DFT results

crystal, space group, system, functional, result
shandite-type Co3Sn2S2(0001) surface, -, "top layer Sn, then S and, on the other side, top layer S, then Co3Sn", DFT (r2SCAN), γ_avg 0.70 J/m2; average isotropic surface stress (positive = tensile) 1.6 N/m
tetragonal VIr(001) surface, -, "top layer V, then Ir and, on the other side, top layer Ir, then V", DFT (r2SCAN), γ_avg 3.12 J/m2; average isotropic surface stress (positive = tensile) 0.8 N/m
LaTaON2, Fmmm, "(010) surface, ending in O over Ta2N2 and, on the other side, ending in La2N2 over O", DFT (r2SCAN), γ_avg 1.52 J/m2; energy of occupied surface states above the valence band maximum 0.31 eV; average isotropic surface stress (positive = tensile) 1.2 N/m
Eu-Pt-In compound EuPt4In, "F-43m, #216", "(100) surface, top layer Eu, then 2 Pt and, on the other side, top layer 2 Pt, then In", DFT (r2SCAN), γ_avg 1.53 J/m2; average isotropic surface stress (positive = tensile) 2.4 N/m